r²SCAN on r²SCAN+rVV10 geometries gives a surface F atom (bonded to Al, and to Al of the adsorbate; 0.1 Å below the adsorbate-free surface's top heavy atom) beside intact adsorbed AlMe3 on AlN(0001), with three F for every four top Al atoms (coverage 1.00 per nm²) (remark: the slab has an unscreened polarization field; a bond of the surface opens) a ground-state q_Bader(F) of -0.89 e and a F Bader charge (core-hole state, incl. hole charge) of -0.07 e.

r2SCAN gives one fluorine atom introduced into the amorphous W36Si14N50 structure (in one cell, at the most stable site, with nearby atoms W 2.10, W 2.17, N 2.45 Å away) (remark: a learned potential made the glass) a Bader charge on F of -0.73 e, an approx. partial volume V_F of 4.0 Å^3, a ΔM_cell on adding F of 0.08 μ_B and a maximum host-atom displacement d_max (found for nitrogen) of 0.25 Å.

r2SCAN predicts that one fluorine atom introduced into the amorphous Ta50N32O18 structure (in one cell, at the most stable site, with nearby atoms Ta 2.05, Ta 2.08, O 2.69 Å away) (remark: a most stable site has a host atom moved to another place, and a lower one may have been missed; a learned potential made the glass) has a Bader charge on F of -0.73 e, an approx. partial volume V_F of 4.6 Å^3 and a maximum host-atom displacement d_max (found for oxygen) of 4.86 Å.

r²SCAN on r²SCAN+rVV10 geometries gives an F atom (bonded to Hf of the surface; accepting 2 H bonds from O) of reacted HF (split into F (on Hf) and H (on O)) on hydroxylated monoclinic HfO2(-111), with 2.3 terminal OH, 2.3 bridging OH and 2.3 H2O per nm² (coverage 0.76 per nm²) (remark: other products may be lower) a ground-state q_Bader(F) of -0.79 e, a F Bader charge (core-hole state, incl. hole charge) of -0.02 e and an increase in the adsorbate's Bader electron population with the core hole (an overestimate of the charge transfer) of 0.23.

r2SCAN predicts that the F_O-Y_Hf associate in ordered Hf0.5Zr0.5O2 in Pc, #7 (polar orthorhombic phase, Hf and Zr in alternate (001) planes, charge -2, on the O site with 2 Zr at 2.04 to 2.16 Å and 1 Hf at 2.13 Å, atom: F with 2 Zr at 2.18 to 2.19 Å, 1 Y at 2.35 Å and 4 O at 2.51 to 2.66 Å, part of the defect) has a F Bader charge q (ground state) of -0.82 e.

r2SCAN predicts that Al on Y's site next to F on O's site in cubic Y2O3 in Ia-3 (charge +1, on the Y site with 6 O at 2.25 to 2.33 Å, atom: F with 3 Y at 2.25 to 2.31 Å, 3 O at 2.77 to 2.86 Å and 1 Al at 2.91 Å, part of the defect) has a F Bader charge q (ground state) of -0.85 e.

r²SCAN on r²SCAN+rVV10 geometries predicts that a surface F atom (bonded to Si, and to Hf of the adsorbate; level with the adsorbate-free surface's top heavy atom) beside intact adsorbed HfBr4 on β-Si3N4(0001) carrying 6.0 F nm⁻² and 6.0 NH nm⁻² (surface coverage 0.67 nm⁻²) has a ground-state q_Bader(F) of -0.88 e and a F Bader charge (core-hole state, incl. hole charge) of -0.09 e.

r²SCAN on r²SCAN+rVV10 geometries gives an F atom (in F5W; bonded to W; accepting 2 H bonds from O; one of 5 alike) of reacted WF6 (split into F5OW (with O from the slab, with no bond to the surface) and F (on Mg)) on (111) facet of MgO, hydroxylated to 13.1 bridging OH per nm² (surface coverage 1.09 nm⁻²) (remark: other products may be lower) a ground-state q_Bader(F) of -0.68 e, a F Bader charge (core-hole state, incl. hole charge) of 0.01 e, an increase in the adsorbate's Bader electron population with the core hole (an overestimate of the charge transfer) of 0.15 and a spread of the F 1s initial-state shifts across like atoms (highest minus lowest) of 0.42 eV.

r2SCAN predicts that the F_C-Ge_Si associate in 4H-silicon carbide (4H polytype, charge +3, on the C site with 4 Si at 1.88 to 1.90 Å and the Si site with 4 C at 1.89 to 1.90 Å, atom: F with 3 Si at 1.86 to 2.29 Å and 1 Ge at 2.36 Å, part of the defect) has a F Bader charge q (ground state) of -0.91 e.

r²SCAN on r²SCAN+rVV10 geometries predicts that an F atom (bonded to In of the surface) of the adsorbed product of the step WF6 → WF5* + F* on clean InP(110) (surface coverage 0.68 nm⁻²) (remark: the product may have lower forms) has a ground-state q_Bader(F) of -0.73 e, a F Bader charge (core-hole state, incl. hole charge) of 0.00 e and an increase in the adsorbate's Bader electron population with the core hole (an overestimate of the charge transfer) of 0.19.

r²SCAN on r²SCAN+rVV10 geometries predicts that an F atom (in F5W; bonded to W) of the adsorbed product of the step N-H* + WF6 → N-WF5* + HF on NH-terminated TiN(111) (1 ML of NH on the sites of the next N layer) (surface coverage 1.08 nm⁻²) (remark: an idealized termination; the product may have lower forms; a charge-transfer final state, so the main line may lie higher) has a F Bader charge (core-hole state, incl. hole charge) of 0.02 e and an increase in the adsorbate's Bader electron population with the core hole (an overestimate of the charge transfer) of 0.82.

r2SCAN predicts that interstitial F in MoSi2 in I4/mmm (most stable site, F next to 1 Si and 1 Mo) has a Bader charge on F of -0.97 e and a volume of the F atom's Bader basin of 8.3 Å^3.

r2SCAN predicts that the F_O-La_Al associate in alpha-alumina in R-3c, #167 (charge -1, atom: F with 2 Al at 1.81 to 2.03 Å, 4 O at 2.17 to 2.29 Å and 1 La at 2.33 Å, part of the defect) has a F Bader charge q (ground state) of -0.92 e.

r²SCAN on r²SCAN+rVV10 geometries gives an F atom (bonded to Ti of the surface) of reacted CF2 (split into CF (on Si and Ti) and F (on Ti)) on clean (001) face of TiSi2 in the C54 structure (surface coverage 0.64 nm⁻²) (remark: the thin slab distorts; the surface is metastable, as it has a lower form; other products may be lower) a ground-state q_Bader(F) of -0.68 e, a F Bader charge (core-hole state, incl. hole charge) of -0.01 e and an increase in the adsorbate's Bader electron population with the core hole (an overestimate of the charge transfer) of 0.34.

r2SCAN predicts that the Be_Ga-F_N associate in wurtzite gallium nitride in P63mc, #186 (charge -1, atom: F with 1 Be at 1.63 Å and 1 Ga at 1.97 Å, part of the defect) has a F Bader charge q (ground state) of -0.90 e.